DFT results

[PBEsol] IrAg (P4/mmm, tetragonal): ρ0λ within the basal plane = 4.073 10⁻¹⁶ Ω m², c-axis resistivity scaling figure of merit (ρ0λ) = 7.891 10⁻¹⁶ Ω m²